| crystal | space group | theory | formation energy [eV per atom] |
|---|---|---|---|
| SiNCl | Pca2$_{1}$, orthorhombic | rev-vdW-DF2 | -1.28 |
| MgTa$_{4}$H$_{6}$ | P-1, triclinic | r²SCAN | -0.20 |
| Na$_{5}$FeO$_{3}$ | Cm, monoclinic | r²SCAN | -1.23 |
| UTa4N5 | R-3m | r²SCAN | -1.33 |
| Li$_{3}$Ni$_{2}$Nb$_{3}$O$_{12}$ | R3, rhombohedral | r²SCAN | -2.27 |
| NbAs$_{2}$ (niobium diarsenide) | C2/m, monoclinic | r2SCAN+rVV10 | -0.64 |
| CuAsS$_{2}$ | I-42d, tetragonal | r2SCANh | 0.01 |
| K2HgCrF6 | Fm-3m | r2SCAN+U | -2.62 |
| MgHfF$_{6}$ | Fm-3m, cubic | r²SCAN | -4.03 |
| Li3SbS4 | P-43m | HSE06 | -0.88 |
| Ba$_{2}$SnTe$_{3}$ | Imm2, orthorhombic | r2SCAN+rVV10 | -1.45 |
| FePCl8 | Pbcm | r2SCAN+U+rVV10 | -0.89 |